First-principles data

- amorphous InGaZnO4 surface with 6.9 OH groups per nm², loss peak (mostly the rock of CH3 bonded to N) in the infrared difference spectrum (after less before, reacting groups only, field normal to the surface, 20 cm-1 line width) of the step O-H* + O-SiMe2(NMe2)* → (O)2SiMe2* + HNMe2 (earlier: SiMe2(NMe2)2 binds at O-H and loses NMe2 as HNMe2), cell area 1.2 nm²: r²SCAN+rVV10 (remark: not checked against measurements; one small patch, and a learned potential made the glass; the product may have lower forms) IIR lost per cell (one line of equal height) 2.2 km/mol